DFT results

When oxygen vacancy with incorporated hydrogen near the interface between amorphous Hf0.5Zr0.5O2 and the amorphous SiO2 beneath it (in the amorphous Hf0.5Zr0.5O2, 1.2 Å away from interface 1) is calculated with TASK (remark: one site in one model; a metastable level in HSE06; the passivant doesn't stay bonded at the defect; the same calculation in HSE06 missed its lab check), the E(+2/+1) − E_V, with E_V of amorphous Hf0.5Zr0.5O2 is 0.96 eV.